Calculated properties

According to HSE06+D3, HfSn₃S₆Se₂ in P3m1, trigonal (-3% biaxial strain in the (10-10) plane) has a theoretical E_g^dir of 1.459 eV, a strain energy of 11.72 meV/atom and a direction-averaged in-plane stress σ_ip (positive for tension) of -2.642 GPa.
According to DFT (PBEsol), Ti₂ScN in P6₃/mmc, hexagonal (on the lattice of Zr2ScN) (remark: doubtful: the cells may be in different spin or electronic states, so their differences needn't come from the stated change) has a D(E) averaged from about 0.2 eV below to about 0.2 eV above E_F of 1.427 states/eV per atom.